Ga4C3 (R-3m, rhombohedral) was studied in MACE-MPA-0 (machine-learned potential), where its lowest zone-center optical phonon frequency (negative if imaginary) equals 87.88 cm⁻¹. 4H-GaSe (uniaxial strain ∥ [1-100]: -1%) was studied in r²SCAN+D3(BJ), where its lowest zone-center optical phonon frequency (negative if imaginary) equals 12.25 cm⁻¹. Within PET-OMAD-S (machine-learned potential), Ta3MoW4 (P4/mmm, tetragonal) is found to have a lowest zone-center optical phonon frequency (negative if imaginary) of 54.67 cm⁻¹. Within HSE06+D3(BJ), In2Ga2S3Se (R3m) (+2% biaxial strain in the (0001) plane, other dimensions held) is found to have a lowest zone-center optical phonon frequency (negative if imaginary) of 22.29 cm⁻¹. Within MACE-MPA-0+D3(BJ) (machine-learned potential), YGaO3 (Pcca, orthorhombic) is found to have a lowest zone-center optical phonon frequency (negative if imaginary) of -47.18 cm⁻¹. Within DFT (r2SCAN), 2H-ScCuO2 (P6_3/mmc, hexagonal) (+3.38% shear, axes [0001] and [11-20]) is found to have a lowest zone-center optical phonon frequency (negative if imaginary) of 48.01 cm⁻¹. Al2HfZn3 (P4/mmm, tetragonal) was studied in DFT (PBEsol), where its lowest zone-center optical phonon frequency (negative if imaginary) equals 96.75 cm⁻¹. BaIn2Ga2 (I4/mmm) (+3.6% biaxial strain in the (110) plane) was studied in DFT (PBEsol), where its lowest zone-center optical phonon frequency (negative if imaginary) equals 43.32 cm⁻¹. Within DFT (PBEsol), VMn2 (I4/mmm, tetragonal) is found to have a lowest zone-center optical phonon frequency (negative if imaginary) of 183.6 cm⁻¹. TaRuBi (F-43m, cubic) was studied in DFT (PBEsol), where its lowest zone-center optical phonon frequency (negative if imaginary) equals 138.6 cm⁻¹ and its optical birefringence (extraordinary minus ordinary) equals 0.000. Pt2CuAl4 (P4/mmm, tetragonal) was studied in PET-MAD-S 1.6 (machine-learned potential), where its lowest zone-center optical phonon frequency (negative if imaginary) equals 88.66 cm⁻¹. Zn5Ag (P4/mmm, tetragonal) was studied in MACE-MPA-0 (machine-learned potential), where its lowest zone-center optical phonon frequency (negative if imaginary) equals 39.63 cm⁻¹. MnIn2S2Se2 (P1) was studied in SevenNet-l3i5 (machine-learned potential), where its lowest zone-center optical phonon frequency (negative if imaginary) equals 63.89 cm⁻¹. MgCdZn3S5 (R3m) (-1% biaxial strain in the (0001) plane) was studied in DFT (r2SCAN), where its lowest zone-center optical phonon frequency (negative if imaginary) equals 33.82 cm⁻¹, its average ε∞ equals 5.081, its directionally averaged long-wavelength refractive index equals 2.254 and its optical birefringence (extraordinary minus ordinary) equals 0.007. Within PET-OMat-S (machine-learned potential), AgTi4 (I4/mmm, tetragonal) (+3% shear, axes [100] and [001]) is found to have a lowest zone-center optical phonon frequency (negative if imaginary) of 90.80 cm⁻¹. Si2Se3S (Fmm2, orthorhombic) was studied in PET-OMAD-S (machine-learned potential), where its lowest zone-center optical phonon frequency (negative if imaginary) equals -168.7 cm⁻¹. Within PET-OMat-S (machine-learned potential), SrAu3 (R-3m, rhombohedral) is found to have a lowest zone-center optical phonon frequency (negative if imaginary) of 32.53 cm⁻¹. β-cristobalite SiO2 (I-42d, tetragonal) (+2.4% shear, axes [110] and [001]) was studied in DFT (PBEsol), where its lowest zone-center optical phonon frequency (negative if imaginary) equals 124.1 cm⁻¹ and its average κL at 300 K equals 8.390 W m-1 K-1. Experiment gives unstrained SiO2 (amorphous, fused quartz) a thermal conductivity of 1.38 W/(m K) (300 K). ScGe2GaSeS4 (Cm, monoclinic) was studied in DFT (r2SCAN), where its lowest zone-center optical phonon frequency (negative if imaginary) equals -127.2 cm⁻¹. Within MACE-MPA-0 (machine-learned potential), Co2FeSi (Fm-3m) is found to have a lowest zone-center optical phonon frequency (negative if imaginary) of 210.0 cm⁻¹. Zn3Mg2STe4 (R3m) was studied in SevenNet-l3i5 (machine-learned potential), where its lowest zone-center optical phonon frequency (negative if imaginary) equals 28.20 cm⁻¹. Hg4ZnSe2Te3 (Imm2, orthorhombic) (+3% shear, axes [001] and [010]) was studied in Stillinger-Weber (force field), where its lowest zone-center optical phonon frequency (negative if imaginary) equals 32.78 cm⁻¹. Within PET-OMAD-S (machine-learned potential), half-Heusler HfPtGe is found to have a lowest zone-center optical phonon frequency (negative if imaginary) of 169.3 cm⁻¹. Within DFT (r2SCAN), Cu3In (I4/mmm) (on the lattice of Cu3Al) is found to have a lowest zone-center optical phonon frequency (negative if imaginary) of 132.3 cm⁻¹.